First-principles data

(100)-oriented orthorhombic HfCoSi3 surface (Cmmm), d_slab = 3.8 Å by SevenNet-l3i5 (machine-learned potential) -> specific surface energy 1.66 J m⁻²
(001)-oriented tetragonal UAsS surface (P4/nmm), d_slab = 7.9 Å by DFT (PBEsol) -> specific surface energy 0.78 J m⁻²
(010)-oriented monoclinic K2HgSeTe surface (P21/m), d_slab = 9.1 Å by MACE-MPA-0 (machine-learned potential) -> specific surface energy 0.27 J m⁻²
(100)-oriented tetragonal CsTl2NbTe4 surface (I-42m), d_slab = 16.4 Å by optB88-vdW (remark: doubtful: it includes the strain energy of another functional's geometry) -> specific surface energy 0.28 J m⁻²
(111)-oriented cubic Mg6Ga2N surface (Fm-3m), d_slab = 9.9 Å by r²SCAN+D3(BJ)+SOC (remark: doubtful: it includes the strain energy of another functional's geometry) -> specific surface energy 0.96 J m⁻²
TaSi2C3 (Cmc21), (010) surface, 8.5 Å film by PET-OMat-S (machine-learned potential) -> specific surface energy 2.05 J m⁻²
Al5As3Sb2 (R3m), (11-20) surface, 6.2 Å film by r2SCAN meta-GGA -> specific surface energy 0.74 J m⁻²
(100)-oriented tetragonal ScAsS surface (P4/nmm), d_slab = 7.3 Å by r2SCAN meta-GGA -> specific surface energy 0.62 J m⁻²
(101)-oriented tetragonal Ti3IrRh2 surface (P4/mmm), d_slab = 8.4 Å by r²SCAN+D3(BJ) -> specific surface energy 2.82 J m⁻²
(010)-oriented orthorhombic La3Bi7 surface (Cmmm), d_slab = 13.1 Å by DFT-LDA (remark: doubtful: it includes the strain energy of another functional's geometry) -> specific surface energy 0.63 J m⁻²
(001)-oriented cubic Co5Se8 surface (F-43m), d_slab = 4.8 Å by SevenNet-l3i5 (machine-learned potential) -> specific surface energy 0.21 J m⁻²
(110)-oriented tetragonal WIr2In surface (P4/mmm), d_slab = 16.1 Å by SevenNet-0 (machine-learned potential) -> specific surface energy 1.37 J m⁻²